ωB97M-V//ωB97X-D3(BJ) run on the gas-phase ligand exchange SiH(CH3)3 + Zn(C2H5)2 → SiH(CH2CH3)(CH3)2 + Zn(C2H5)(CH3) (remark: not checked against measurements) finished: activation enthalpy at 298 K (from separated reactants, singlet path) = 185.7 kJ/mol
r²SCAN+rVV10//rev-vdW-DF2 run on reaction Rh(CH2CHCH2)(CO)2(g) + 2 H2O(g) → Rh(s) + 2 CO2(g) + 3/2 C2H2(g) + 3 H2(g) (remark: this method missed its lab check, putting depositions too far uphill) finished: electronic reaction energy = 3.40 eV, reaction free energy with each gas at 1 bar (200 °C) = 0.85 eV, reaction free energy with each gas at 1 bar (300 °C) = 0.45 eV, reaction free energy with each gas at 1 bar (400 °C) = 0.04 eV
transition-state theory on rev-vdW-DF2//r²SCAN+rVV10 run on bare Mo(110), MoO2Cl2 adsorbed on a full inhibitor layer of 1,2,4-triazole (bound by triazole → C2H3N3*; 2.6 per nm²), less one molecule per cell,, 1.54 nm² cell (remark: not checked against measurements; with estimated vibrations) finished: Arrhenius activation energy of molecular desorption (400 °C) = 4.53 eV, log10 of the rate constant of molecular desorption in s⁻¹ (250 °C) = -25.5, log10 of the rate constant of molecular desorption in s⁻¹ (400 °C) = -15.7, log10 of the rate constant of molecular desorption in s⁻¹ (550 °C) = -9.6
HSE06 on r²SCAN geometries run on amorphous gallium-zinc oxide (1:1 Ga:Zn), O atom (bonded to 2 Ga and 1 Zn; 3.20 Å from the defect) at an O vacancy (charge +2; the missing O was bonded to 2 Ga and 1 Zn; nearest metals Ga at 1.9 Å, Ga at 2.0 Å, Zn at 2.2 Å, Zn at 3.1 Å and Ga at 3.2 Å) (remark: such values missed their lab check; a learned potential made the glass) finished: quadrupole coupling C_Q of ¹⁷O = 5.40 MHz
HSE06 on r²SCAN geometries run on amorphous oxide with a metal composition of In:Ga:Zn = 1:3:2, In atom (neighbours O at 2.05, 2.14, 2.18, 2.18, 2.25 and 2.51 Å; nearest metal Ga at 2.93 Å; 5.22 Å from the defect) at an O vacancy holding one H (charge 0; as H on metal; the missing O was bonded to 3 Ga; nearest metals Ga at 1.9 Å, Ga at 1.9 Å, Ga at 2.0 Å, Ga at 3.3 Å and Ga at 3.3 Å) (remark: a learned potential made the glass; it may ionize in a larger cell; this form is never the stable one in HSE06) finished: net s spin on the atom (in its PAW sphere) = 0.010 electrons, net p spin on the atom (in its PAW sphere) = 0.003 electrons, net d spin on the atom (in its PAW sphere) = 0.001 electrons
HSE06 (partly with r²SCAN force constants) + T-matrix and Boltzmann transport run on c-Si, In_Si defect, defect charge -1, concentration 1e20 cm⁻³, carrier-phonon scattering not included (remark: the same calculation in r2SCAN missed its lab check on dopants that give free carriers) finished: lattice thermal conductivity at 300 K (free paths limited by boundaries to 20 nm) = 13.5 W/(m K), lattice thermal conductivity at 300 K (free paths limited by boundaries to 100 nm) = 26.2 W/(m K), lattice thermal conductivity at 300 K (free paths limited by boundaries to 1000 nm) = 40.1 W/(m K)
scalar-relativistic ωB97M-V run on an isolated pair of neutral Ru and Tl atoms, lowest electronic state found, relative to the separate atoms (remark: not checked against measurements; lacks spin-orbit coupling, which matters here) finished: interaction energy (1.8 Å apart) = 8.636 eV, interaction energy (2 Å apart) = 2.461 eV, interaction energy (2.2 Å apart) = -0.149 eV, interaction energy (2.4 Å apart) = -1.084 eV
r2SCAN meta-GGA run on alpha-Ti [P63/mmc], Mg migration by the vacancy mechanism, path: the lowest for long-range travel within one plane, on Ti's site, paired with a vacancy of Ti (remark: a rival form or path lies close; the same calculation in PBEsol missed its lab check) finished: migration volume (positive if pressure raises the barrier) = -0.8 Å³, slope of the migration barrier with tensile biaxial strain in the (001) plane = 25 meV/%, slope of the migration barrier with tensile strain under uniaxial stress along [100] (minimum over orientations) = -34 meV/%, slope of the migration barrier with tensile strain under uniaxial stress along [100] (maximum over orientations) = 87 meV/%
r²SCAN-D4//ωB97X-D3(BJ) run on ionizing collision of an electron with a free RhBr(CO) molecule producing Rh(CO) + Br⁺ + 2e (remark: not checked against measurements) finished: thermochemical threshold energy at 0 K = 14.83 eV
r2SCAN meta-GGA run on TiN [No. 225], sheared along [1-10] on the (110) plane with hydrostatic pressure held at 8 GPa, remaining stresses relaxed, stress and strain referenced to the hydrostatically compressed crystal (remark: past the first instability in r2SCAN) finished: volume change (at 14% shear strain) = 2.9 %, volume change (at 17.5% shear strain) = 4.4 %, volume change (at 21% shear strain) = 6.0 %, volume change (at 24.5% shear strain) = 7.8 %, volume change (at 28% shear strain) = 9.6 %
transition-state theory on ωB97M-V//PBE0-D3(BJ) run on the gas-phase reaction ZnMe(iPr) → ZnHMe + propene (remark: not checked against measurements) finished: log10 of the high-pressure rate constant in s⁻¹ (200 °C) = -8.2, log10 of the high-pressure rate constant in s⁻¹ (300 °C) = -4.4, log10 of the high-pressure rate constant in s⁻¹ (400 °C) = -1.7
ωB97M-V/C-PCM//B3LYP-D4 with no outer waters and a literature proton hydration energy run on NbO(OH)4(H2O)- + Cl- + H+ = NbOCl(OH)3(H2O)- + H2O (aqueous) (remark: not checked against measurements, and ωB97M-V/SMD's mean absolute error on binding constants is 8.1 log units) finished: log10 of the equilibrium constant at 25 °C = 8.7
ωB97X-D3(BJ) run on gaseous Hf(SH)3⁻, singlet, rearranged, anion of: tris(sulfanyl)hafnium finished: Hirshfeld charge on the Hf atom = 0.36 e
HSE06 on r²SCAN geometries run on low-density amorphous InGaZnO4 (5.53 g/cm³), O atom (bonded to 1 Ga and 2 Zn; 3.20 Å from the defect) at an O vacancy holding two H (charge +2; as one H on metal and a hydroxyl; the missing O was bonded to 1 Ga and 2 Zn; nearest metals Ga at 2.1 Å, Zn at 2.2 Å, Zn at 2.5 Å, Zn at 3.3 Å and Ga at 3.9 Å) (remark: such values missed their lab check; a learned potential made the glass) finished: quadrupole coupling C_Q of ¹⁷O = 5.44 MHz
r2SCAN meta-GGA run on AlP [No. 216], (110) antiphase boundary, laterally displaced from the ideal structure finished: expansion normal to the fault = 0.072 Å
PBE0-D3(BJ) on r²SCAN+rVV10 geometries run on silicon-rich a-SiN:H ([H] = 13 at.%, cell composition Si52N56H16), reaction Si-N + H2 → Si-H + H-N of one molecule with one Si-N bond, bond selected as typical, Si–N distance 1.75 Å, first shell of 4 N for the attacked Si and 3 Si for the leaving N, Si–N–Si angles involving the bond 125°, 127° (remark: the same calculation in r2SCAN+rVV10 missed its lab check on reaction energies; the glass is a bond-switching model) finished: reaction energy (from the free gas and the empty glass, negative if favourable) = 1.02 eV
RPBE//r²SCAN+rVV10 run on pristine Cu(111) surface, reaction MoCl5 → MoCl4* + Cl* (dissociative adsorption), surface supercell of 0.88 nm² (remark: r2SCAN+rVV10 missed its lab check on barriers) finished: activation barrier (from the adsorbed state) = 0.20 eV, transition-state energy (relative to the separated reactants) = -0.62 eV, reverse barrier = 0.14 eV
PBEsol on r²SCAN+rVV10 geometries run on Ca-doped rock-salt MgO (4 Ca replacing Mg in 16 formula units), single SQS, zero stress, space group P1, pseudocubic axes with a ≤ b ≤ c (remark: not checked against measurements) finished: mean Born effective charge of O along a = -2.09 e, mean Born effective charge of O along b = -2.09 e, mean Born effective charge of O along c = -2.11 e
ωB97M-V/SMD//B3LYP-D4 with no outer waters run on aqueous-phase [Mg(OH)2(H2O)4], distorted octahedral coordination, spin singlet finished: HOMO energy = -9.790 eV, LUMO energy (may be a diffuse state) = 0.581 eV, continuum solvation energy = -164.6 kJ/mol, dipole moment = 8.72 D
r²SCAN+rVV10 run on CF2 on (2×1) Si0.5Ge0.5(100) with the dimer dangling bonds saturated by hydrogen, one H per dimer atom, non-dissociative adsorption, θ = 0.82 nm⁻² (remark: not checked against measurements; one random arrangement of the alloy; at best metastable, as a reacted form is lower in r2SCAN+rVV10) finished: adsorption energy (negative if bound) = -0.22 eV
r2SCAN meta-GGA run on amorphous indium-gallium oxide (1:1 In:Ga), O atom (bonded to 3 Ga; 2.87 Å from the defect) at an O vacancy holding two H (charge +2; as one H on metal and a hydroxyl; the missing O was bonded to 2 In and 1 Ga; nearest metals Ga at 1.9 Å, In at 2.3 Å, In at 2.3 Å, Ga at 3.6 Å and In at 3.7 Å) (remark: such values missed their lab check; a learned potential made the glass) finished: quadrupole coupling C_Q of ¹⁷O = 5.84 MHz, field-gradient asymmetry η = 0.68
optB88-vdW//rev-vdW-DF2 run on CHNH* dissociation to CNH* + H* on Si-terminated RhSi(011), a MnP-type structure indexed with b < a < c (remark: not checked against measurements) finished: reaction energy (each species adsorbed separately) = 0.59 eV
ωB97X-D3(BJ) run on gaseous GaMe2(SMe), name: (methanethiolato)dimethylgallium finished: Hirshfeld charge on the Ga atom = 0.46 e, Hirshfeld charge on each methyl ligand = -0.14 e, Hirshfeld charge on the methanethiolato ligand = -0.18 e
r²SCAN+rVV10 run on OH-terminated a-WO3 (4.1 OH/nm²) as a model for tungsten native oxide, tricarbonyl(trimethylenemethane)ruthenium adsorbed on a full inhibitor layer of (dimethylamino)trimethylsilane (bound by SiMe3(NMe2) + H* → SiC3H9* + C2H7N; 2.7 per nm²), supercell area of 1.46 nm² (remark: not checked against measurements; one patch of a glass that a learned potential made) finished: molecular adsorption energy (negative if bound) = -0.48 eV
HSE06 hybrid DFT run on beta-Si3N4, Zr_Si defect, charge -1, spin 1/2, about Cs symmetry, nucleus: Si with 4 N at 1.65 to 1.75 Å, 3.06 Å from the atom with the most spin, mean of 2 alike (remark: the isotropic part lacks core polarization) finished: principal ²⁹Si hyperfine value (smallest in size) = -49.0 MHz, principal ²⁹Si hyperfine value (middle in size) = -49.3 MHz, principal ²⁹Si hyperfine value (largest in size) = -57.0 MHz
r²SCAN on HSE06 geometries run on wurtzite ZnO [P63mc], In on Zn's site next to a vacancy of Zn, charge +1, spin 1, about Cs symmetry, nucleus: O with 4 Zn at 1.96 to 1.98 Å, 3.02 Å from the atom with the most spin, mean of 2 alike finished: quadrupole coupling eQVzz/h of ¹⁷O = -0.67 MHz, net spin on the atom (in its Voronoi cell) = 0.041 electrons
ωB97M-V//ωB97X-D3(BJ) run on the gas-phase reaction Si(CH3)3(N(CH3)2) + cyclo[OSiH2OSiH2OSiH2] → Si(CH3)3(OSiH2OSiH2OSiH2N(CH3)2), second reactant: a molecular model of a siloxane ring of three Si; surface modeled: silica finished: Eckart tunneling factor at the highest transition state (100 °C) = 1, Eckart tunneling factor at the highest transition state (200 °C) = 1, Eckart tunneling factor at the highest transition state (300 °C) = 1, Eckart tunneling factor at the highest transition state (400 °C) = 1
r²SCAN+rVV10 run on HfO2 in non-crystalline form, one N2 molecule, at the transition state in the bottleneck of one simulation cell, centered 1.35 Å from the nearest atom of the unperturbed glass, shortest contact N···O 2.12 Å (remark: a learned potential made the glass; bonds of the glass change; for the intact gas, which may also react with the glass; the gas reacts beyond the saddle; a lower path may be missing) finished: harmonic wavenumber of the guest with the glass held still (highest mode) = 2150 cm-1, harmonic wavenumber of the guest with the glass held still (2nd highest mode) = 550 cm-1, harmonic wavenumber of the guest with the glass held still (3rd highest mode) = 460 cm-1, harmonic wavenumber of the guest with the glass held still (4th highest mode) = 370 cm-1, harmonic wavenumber of the guest with the glass held still (5th highest mode) = 260 cm-1
r²SCAN+rVV10 run on N2O adsorbed on bare CoSi2(111), ending in a Si-Co-Si trilayer, coverage 0.91 per nm², intact (remark: at best metastable, as a reacted form is lower in r2SCAN+rVV10) finished: net Bader charge on the adsorbate = -1.58 e, work function change on adsorption = 0.12 eV
RPBE//rev-vdW-DF2 run on P2 adsorbed on Ir(211) (remark: the same calculation in rev-vdW-DF2 missed its lab check; a pose with a barely broken bond is lower; some starts fell apart, so it may be short-lived) finished: formation energy (against PH3(g) and H2(g)) = -3.13 eV
r²SCAN+rVV10 run on a free-standing (111) film of 5 cation layers cut from polar orthorhombic (Pca21) ZrO2, polar axis c, with 1 × (Cl⁻ added on the positive face and H⁺ added on the negative face) per 46 Å² cell (remark: not checked against measurements; sensitive to the arrangement of H; the k-mesh can miss a band edge) finished: electron affinity (from the bulk band edge, polarization's positive face) = 3.36 eV, electron affinity (from the bulk band edge, polarization's negative face) = 2.09 eV
rev-vdW-DF2//r²SCAN+rVV10 run on clean (111) surface of bixbyite In2O3, reaction In* + 3 Htfac(g) → In vacancy holding 3 H + In(tfac)3(g) (tfac = trifluoroacetylacetonate) at a top In atom (originally bonded to 5 O), cell area 1.78 nm² (remark: r2SCAN+rVV10 missed its lab check on which materials etch) finished: overall reaction energy per atom removed = -0.88 eV